{"formula": "clean β-Si3N4(0001) slab", "case": "C atom (bonded to 3 H and Si; one of 3 alike) of intact adsorbed SiMe4, adsorption density 0.67 nm⁻²", "xc": "r2SCAN+rVV10", "remark": "the surface is metastable, as it has a lower form; at best metastable, as a reacted form is lower", "interatomic distance between bonded C and H atoms [angstrom]": 1.09, "interatomic distance between bonded C and Si atoms [angstrom]": 1.86, "perpendicular height above the outermost heavy atom of the adsorbate-free substrate [angstrom]": 3.4}
{"formula": "aminated m-HfO2(001) (3.8 μ-NH2 nm⁻², 3.8 μ-OH nm⁻²)", "case": "C atom (bonded to H and 2 C) of intact adsorbed hexafluoroacetylacetone (enol), adsorption density 0.95 nm⁻²", "xc": "r2SCAN+rVV10", "remark": "the surface is metastable, as it has a lower form; at best metastable, as a reacted form is lower; a bond of the surface opens", "interatomic distance between bonded C and H atoms [angstrom]": 1.08, "min. C-C bond distance [angstrom]": 1.34, "d_max(C–C) [angstrom]": 1.51, "perpendicular height above the outermost heavy atom of the adsorbate-free substrate [angstrom]": 2.5}